Computed values

nitrogen substituting for oxygen in amorphous InGaZnO4, O site originally coordinated by Ga (1.84 Å), Zn (1.96 Å) and In (2.19 Å); HISS (remark: a learned potential made the glass; not checked against measurements, and a related check on crystals missed; a single hole may be bound too weakly; one site in one model; includes a lasting rearrangement of the glass); effective Hubbard correlation energy U of the defect: 1.22 eV